First-principles data

The (021) surface of zirconium disilicide (space group Cmcm, orthorhombic) was studied in the study of adsorption in HSE06+D4 (starting from r2SCAN's structures), where its ΔE_H* (HSE06+D4) equals -0.73 eV, its ΔE_N* (HSE06+D4) equals -1.18 eV and its E_ads(H) − E_ads(N) (HSE06+D4) equals 0.45 eV. Within the study of adsorption in HSE06+D4 (starting from r2SCAN's structures), the (001) surface of MoNb2TiC4 (space group P21/m, monoclinic) is found to have a ΔE_H* (HSE06+D4) of 0.22 eV. The (201) surface of NiCu2Ge (space group Pmmn, orthorhombic) was studied in the study of adsorption in HSE06+D4 (starting from r2SCAN's structures), where its ΔE_H* (HSE06+D4) equals -0.64 eV. The (0001) surface of Ag5Cl (space group P-3m1) was studied in the study of adsorption in HSE06+D4 (starting from r2SCAN's structures), where its ΔE_H* (HSE06+D4) equals 0.03 eV, its adsorption energy E_ads of CO calculated using HSE06 with the D4 dispersion correction equals -0.24 eV and its hydrogen adsorption energy minus CO adsorption energy from HSE06 with the D4 dispersion correction equals 0.27 eV. The (10-14) surface of Ti3C2N (space group P-3m1, trigonal) was studied in the study of adsorption in HSE06+D4 (starting from r2SCAN's structures), where its ΔE_H* (HSE06+D4) equals -0.52 eV, its ΔE_Cl* (HSE06+D4) equals -1.47 eV and its E_ads(H) − E_ads(Cl) (HSE06+D4) equals 0.95 eV. Within the study of adsorption in HSE06+D4 (starting from r2SCAN's structures), the (110) surface of Ni2Cu2Zn3Sn (space group I-42d) is found to have a ΔE_H* (HSE06+D4) of -0.46 eV. The (001) surface of PbMoTaHf (space group C2/m, monoclinic) was studied in the study of adsorption in HSE06+D4 (starting from r2SCAN's structures), where its ΔE_H* (HSE06+D4) equals 0.64 eV. Within the study of adsorption in HSE06+D4 (starting from r2SCAN's structures), the (010) surface of Au8Cu2Pd5Zr5 (space group P2/c, monoclinic) is found to have a ΔE_H* (HSE06+D4) of -0.53 eV. Within the study of adsorption in HSE06+D4 (starting from r2SCAN's structures), the (10-10) surface of Re2W3C4 (space group P63/mmc, hexagonal) is found to have a ΔE_H* (HSE06+D4) of -1.37 eV, a ΔE_Cl* (HSE06+D4) of -2.42 eV and an E_ads(H) − E_ads(Cl) (HSE06+D4) of 1.04 eV. The (010) surface of HfGe (space group Cmcm) was studied in the study of adsorption in HSE06+D4 (starting from r2SCAN's structures), where its ΔE_H* (HSE06+D4) equals 0.26 eV, its ΔE_N* (HSE06+D4) equals -0.20 eV and its E_ads(H) − E_ads(N) (HSE06+D4) equals 0.46 eV. The (100) surface of WZr7N8 (space group Fm-3m, cubic) was studied in the study of adsorption in HSE06+D4 (starting from r2SCAN's structures), where its ΔE_H* (HSE06+D4) equals -1.05 eV. Within the study of adsorption in HSE06+D4 (starting from r2SCAN+rVV10's structures), the (10-1) surface of barium diselenide (space group C2/c, monoclinic) (slab: large) is found to have a ΔE_H* (HSE06+D4) of 0.69 eV. Within the study of adsorption in HSE06+D4 (starting from r2SCAN's structures), the (001) surface of Hf30AuSbC15TeBr28 (space group Cm, monoclinic) is found to have a ΔE_H* (HSE06+D4) of -0.59 eV, an adsorption energy E_ads of OH calculated using HSE06 with the D4 dispersion correction of 0.10 eV and a hydrogen adsorption energy minus OH adsorption energy from HSE06 with the D4 dispersion correction of -0.69 eV. Within the study of adsorption in HSE06+D4 (starting from r2SCAN's structures), the (001) surface of Hf2CuGe2PS (space group P4/nmm) is found to have a ΔE_H* (HSE06+D4) of 0.80 eV, an adsorption energy E_ads of CO calculated using HSE06 with the D4 dispersion correction of -0.62 eV and a hydrogen adsorption energy minus CO adsorption energy from HSE06 with the D4 dispersion correction of 1.42 eV. Within the study of adsorption in HSE06+D4 (starting from r2SCAN+rVV10's structures), the (100) surface of In2ZnSiP4 (space group I-4, tetragonal) is found to have a ΔE_H* (HSE06+D4) of -0.49 eV. Within the study of adsorption in HSE06+D4 (starting from r2SCAN's structures), the (100) surface of cubic zirconium monocarbide is found to have a ΔE_H* (HSE06+D4) of -0.80 eV, a ΔE_N* (HSE06+D4) of -0.31 eV and an E_ads(H) − E_ads(N) (HSE06+D4) of -0.50 eV. The (100) surface of RhSc3S6 (space group Fdd2, orthorhombic) (slab: large) was studied in the study of adsorption in HSE06+D4 (starting from r2SCAN+rVV10's structures), where its ΔE_H* (HSE06+D4) equals -0.09 eV. The (210) surface of Ba19Se21 (space group P-1) (slab: large) was studied in the study of adsorption in HSE06+D4 (starting from r2SCAN+rVV10's structures), where its ΔE_H* (HSE06+D4) equals -0.27 eV. The (001) surface of AuWTa (space group P4/mmm, tetragonal) was studied in the study of adsorption in HSE06+D4 (starting from r2SCAN's structures), where its ΔE_H* (HSE06+D4) equals -0.30 eV. Within the study of adsorption in HSE06+D4 (starting from r2SCAN+rVV10's structures), the (101) surface of PtRb6Te2 (space group Immm, orthorhombic) (slab: large) is found to have a ΔE_H* (HSE06+D4) of -0.31 eV. The (11-20) surface of AlMgSbTe (space group P3m1, trigonal) (slab: large) was studied in the study of adsorption in HSE06+D4 (starting from r2SCAN+rVV10's structures), where its ΔE_H* (HSE06+D4) equals 0.46 eV. The (0001) surface of Ag5Al (space group P-62m) was studied in the study of adsorption in HSE06+D4 (starting from r2SCAN's structures), where its ΔE_H* (HSE06+D4) equals -0.24 eV. Within the study of adsorption in HSE06+D4 (starting from r2SCAN+rVV10's structures), the (001) surface of α-V2O5 (space group Pmmn) is found to have a ΔE_H* (HSE06+D4) of -0.80 eV. Within the study of adsorption in HSE06+D4 (starting from r2SCAN's structures), the (001) surface of Au6W7Ta8 (space group Fmmm, orthorhombic) is found to have a ΔE_H* (HSE06+D4) of -0.22 eV. Within the study of adsorption in HSE06+D4 (starting from r2SCAN's structures), the (100) surface of Bi2Sr2O5 (space group P21/m, monoclinic) is found to have a ΔE_H* (HSE06+D4) of 0.58 eV. Within the study of adsorption in HSE06+D4 (starting from r2SCAN's structures), the (101) surface of Zn2CaSrO4 (space group P21/m, monoclinic) is found to have a ΔE_H* (HSE06+D4) of 0.35 eV. The (112) surface of Cu3Ge (space group I4/mmm) was studied in the study of adsorption in HSE06+D4 (starting from r2SCAN's structures), where its ΔE_H* (HSE06+D4) equals -0.30 eV, its ΔE_S* (HSE06+D4) equals -0.85 eV and its E_ads(H) − E_ads(S) (HSE06+D4) equals 0.55 eV. Within the study of adsorption in HSE06+D4 (starting from r2SCAN's structures), the (001) surface of Nb2N3 (space group P-4m2) is found to have a ΔE_H* (HSE06+D4) of -1.35 eV. Within the study of adsorption in HSE06+D4 (starting from r2SCAN's structures), the (001) surface of Ni2Sb (space group P4/nmm, tetragonal) is found to have a ΔE_H* (HSE06+D4) of 0.20 eV, an adsorption energy E_ads of CO calculated using HSE06 with the D4 dispersion correction of -1.55 eV and a hydrogen adsorption energy minus CO adsorption energy from HSE06 with the D4 dispersion correction of 1.76 eV. The (01-12) surface of TiPdF6 (space group R-3, rhombohedral) (slab: large) was studied in the study of adsorption in HSE06+D4 (starting from r2SCAN's structures), where its ΔE_H* (HSE06+D4) equals 0.11 eV. The (001) surface of MgB2C2 (space group Cmce, orthorhombic) (slab: large) was studied in the study of adsorption in HSE06+D4 (starting from r2SCAN's structures), where its ΔE_H* (HSE06+D4) equals -1.43 eV. Within the study of adsorption in HSE06+D4 (starting from r2SCAN's structures), the (110) surface of CsCl-type AlIr is found to have a ΔE_H* (HSE06+D4) of -0.86 eV, an adsorption energy E_ads of CO calculated using HSE06 with the D4 dispersion correction of -2.39 eV and a hydrogen adsorption energy minus CO adsorption energy from HSE06 with the D4 dispersion correction of 1.53 eV.